Simulation summary

LiTlAl2Br8 [P-3] by r2SCAN+rVV10 shifted to the HSE06 gap => refractive index in the long-wavelength limit 1.87, high-frequency relative permittivity 3.49, RI at 589 nm 1.91, long-wavelength refractive-index anisotropy 0.010, 589 nm birefringence 0.011, Abbe number (νd) 31
HgC4N3H5Cl2 [P21/m] by r2SCAN+rVV10 shifted to the HSE06 gap => refractive index in the long-wavelength limit 1.88, high-frequency relative permittivity 3.52, RI at 589 nm 1.93, long-wavelength refractive-index anisotropy 0.228, 589 nm birefringence 0.251, Abbe number (νd) 24
Rb2NaInP2 [Ibam] by r2SCAN+rVV10 shifted to the HSE06 gap => refractive index in the long-wavelength limit 2.52, high-frequency relative permittivity 6.36, RI at 589 nm 2.96, long-wavelength refractive-index anisotropy 0.130, 589 nm birefringence 0.219, direct-transition absorption onset at α = 1 × 10⁴ cm⁻¹ 1.99 eV
KLuTe2 [R-3m] by r2SCAN shifted to the HSE06 gap + spin-orbit coupling => refractive index in the long-wavelength limit 2.49, high-frequency relative permittivity 6.18, RI at 589 nm 2.74, long-wavelength refractive-index anisotropy 0.167, 589 nm birefringence 0.288, direct-transition absorption onset at α = 1 × 10⁴ cm⁻¹ 2.83 eV
PSe [C2/m] by r2SCAN+rVV10 shifted to the HSE06 gap => refractive index in the long-wavelength limit 2.66, high-frequency relative permittivity 7.08, RI at 589 nm 2.94, long-wavelength refractive-index anisotropy 0.675, 589 nm birefringence 0.767, direct-transition absorption onset at α = 1 × 10⁴ cm⁻¹ 2.31 eV
K3CaNi2F9 [P-3m1] by r2SCAN+U shifted to the HSE06 gap => refractive index in the long-wavelength limit 1.47, high-frequency relative permittivity 2.17, RI at 589 nm 1.48, long-wavelength refractive-index anisotropy 0.001, 589 nm birefringence 0.001, Abbe number (νd) 82
LuPuO4 [P4/mmm] by r2SCAN shifted to the HSE06 gap => refractive index in the long-wavelength limit 2.55, high-frequency relative permittivity 6.51, RI at 589 nm 3.17, long-wavelength refractive-index anisotropy 0.171, 589 nm birefringence 0.592, direct-transition absorption onset at α = 1 × 10⁴ cm⁻¹ 1.81 eV
Sr8Ga16S31 [P1] by r2SCAN shifted to the HSE06 gap => refractive index in the long-wavelength limit 2.25, high-frequency relative permittivity 5.06, RI at 589 nm 2.36, long-wavelength refractive-index anisotropy 0.158, 589 nm birefringence 0.213, Abbe number (νd) 12
calcium selenite [P21/m] by r2SCAN shifted to the HSE06 gap => refractive index in the long-wavelength limit 1.88, high-frequency relative permittivity 3.55, RI at 589 nm 1.92, long-wavelength refractive-index anisotropy 0.165, 589 nm birefringence 0.179, Abbe number (νd) 36
Ba2MgFe2B2P4O18 [P-1] by r2SCAN+U shifted to the HSE06 gap => refractive index in the long-wavelength limit 1.69, high-frequency relative permittivity 2.84, RI at 589 nm 1.70, long-wavelength refractive-index anisotropy 0.013, 589 nm birefringence 0.014, Abbe number (νd) 66
KInAl2Cl8 [R-3] by r2SCAN+rVV10 shifted to the HSE06 gap => refractive index in the long-wavelength limit 1.72, high-frequency relative permittivity 2.95, RI at 589 nm 1.75, long-wavelength refractive-index anisotropy 0.007, 589 nm birefringence 0.008, Abbe number (νd) 32
CaV4O8 [C2/m] by r2SCAN+U shifted to the HSE06 gap => refractive index in the long-wavelength limit 2.30, high-frequency relative permittivity 5.29, RI at 589 nm 2.45, long-wavelength refractive-index anisotropy 0.641, 589 nm birefringence 1.336, direct-transition absorption onset at α = 1 × 10⁴ cm⁻¹ 1.80 eV
KBeAmF6 [P21/m] by r2SCAN shifted to the HSE06 gap => refractive index in the long-wavelength limit 1.47, high-frequency relative permittivity 2.15, RI at 589 nm 1.47, long-wavelength refractive-index anisotropy 0.013, 589 nm birefringence 0.013, Abbe number (νd) 100
KFe2(PO4)2 [P21/c] by r2SCAN+U shifted to the HSE06 gap => refractive index in the long-wavelength limit 1.77, high-frequency relative permittivity 3.14, RI at 589 nm 1.83, long-wavelength refractive-index anisotropy 0.042, 589 nm birefringence 0.024, direct-transition absorption onset at α = 1 × 10⁴ cm⁻¹ 1.74 eV
TlNbWO6 [Imma] by r2SCAN shifted to the HSE06 gap => refractive index in the long-wavelength limit 2.28, high-frequency relative permittivity 5.20, RI at 589 nm 2.39, long-wavelength refractive-index anisotropy 0.030, 589 nm birefringence 0.032, Abbe number (νd) 17
TlPbSeCl [R3m] by r2SCAN+rVV10 shifted to the HSE06 gap => refractive index in the long-wavelength limit 2.76, high-frequency relative permittivity 7.62, RI at 589 nm 3.12, long-wavelength refractive-index anisotropy 0.039, 589 nm birefringence 0.000, direct-transition absorption onset at α = 1 × 10⁴ cm⁻¹ 1.77 eV